Crystal & Symmetry & Functional & Remark & Formation energy [eV per atom] & measured \\
\hline
titanium silicide TiSi & Cmmm & PBE & - & -0.53 & TiSi (Pnma): formation enthalpy = -159 kJ/mol, or -0.824 eV/atom \\
copper scandium bromide CuScBr$_{4}$ & C2/m & PBE+D3(BJ) & - & -1.37 & - \\
Ru-Fe compound RuFe & R-3m & PET-OMat-S (machine-learned potential) & not the ground state & 0.17 & - \\
Ge1 O4 Zr1 & Cmmm & PBE & - & -2.44 & - \\
CdPb5S6 & Cmm2 & PET-OMat-S (machine-learned potential) & doubtful: it includes the strain energy of another functional's geometry & -0.43 & - \\
C2 Ge1 Si3 & P3m1 & PET-OMat-S (machine-learned potential) & doubtful: it includes the strain energy of another functional's geometry & 0.14 & - \\
Ag-Au-Sn compound Ag$_{3}$Au$_{3}$Sn$_{2}$ & Pm & AM05 & doubtful: it includes the strain energy of another functional's geometry & -0.09 & - \\
Cd3 S1 Se5 Zn3 & P3m1 & LAK & doubtful: it includes the strain energy of another functional's geometry & -0.87 & - \\
cubic La2O3 & Ia-3 & PBE & - & -3.43 & La2O3 (hexagonal, P-3m1): formation enthalpy = -428.7 kcal/mol, or -3.718 eV/atom (298.15 K) \\
lithium magnesium antimonide Li$_{2}$MgSb & P4/mmm & PET-OMAD-S (machine-learned potential) & - & -0.43 & - \\
hafnium tin selenide HfSnSe$_{4}$ & Cm & r2SCAN & - & -0.74 & - \\
Ga5AlAs5Bi & P3m1 & optB88-vdW & - & -0.27 & - \\
lead hafnium tin oxide Pb$_{3}$HfSn$_{2}$O$_{9}$ & Cmmm & MACE-MPA-0 (machine-learned potential) & - & -1.91 & - \\
Mo3PtS8 & P-6m2 & PBE & doubtful: it includes the strain energy of another functional's geometry & -0.56 & - \\
Cu2 Mg1 Se4 Si1 & P-3m1 & r2SCAN & doubtful: it includes the strain energy of another functional's geometry & -0.27 & - \\
HfW2TiSi4 & Pm & LDA & doubtful: it includes the strain energy of another functional's geometry & -0.42 & - \\
Ba1 O6 Sr1 Ti1 Zr1 & P4/n & PBE & doubtful: it includes the strain energy of another functional's geometry & -3.17 & - \\
chromium tungsten nitride Cr$_{2}$W$_{3}$N$_{5}$ & P-6m2 & PET-OMat-S (machine-learned potential) & - & -0.36 & - \\
Dy3Co2Si3 & Cmcm & PBE & - & -0.74 & - \\
PbSnF2Cl2 & P4mm & LDA & - & -1.92 & - \\
tungsten titanium oxide WTiO$_{4}$ & Cmmm & PBEsol & doubtful: it includes the strain energy of another functional's geometry & -2.50 & - \\
InAg3O2 & Cmme & PBE & doubtful: it includes the strain energy of another functional's geometry & -0.20 & - \\
C1 Mn1 O1 Si1 & Cm & PBE & - & -0.85 & - \\
Sr2TiRuO6 & I4/m & LAK & doubtful: it includes the strain energy of another functional's geometry & -2.85 & - \\
Re1 S1 Se1 & R3m & PBE+D3(BJ) & - & -0.27 & - \\
tetragonal BaTiO$_{3}$ & P4mm & PBEsol & - & -3.22 & formation enthalpy = -1659.8 kJ/mol (298 K) \\
Co-Pt-Ni compound CoPtNi$_{2}$ & P2/m & SevenNet-0 (machine-learned potential) & - & -0.04 & - \\
Nb4CS3 & P3m1 & PBE & doubtful: it includes the strain energy of another functional's geometry & -0.79 & - \\
InGaAlSb3 & P3m1 & MACE-MPA-0+D3(BJ) (machine-learned potential) & - & -0.07 & - \\
WN & P63mc & PBE & - & -0.07 & WN (phase not stated): formation enthalpy = -24 kJ/mol \\
indium gallium oxide InGaO$_{3}$ & R3 & MACE-MPA-0 (machine-learned potential) & - & -1.79 & - \\
yttrium gallium aluminum oxide YGa$_{2}$AlO$_{6}$ & R3 & PBEsol & - & -2.62 & - \\